First-principles data

W2MoS6 in Cm was studied in DFT (LDA) (remark: doubtful: it includes the strain energy of another functional's geometry), where its energy of formation equals -1.04 eV/atom.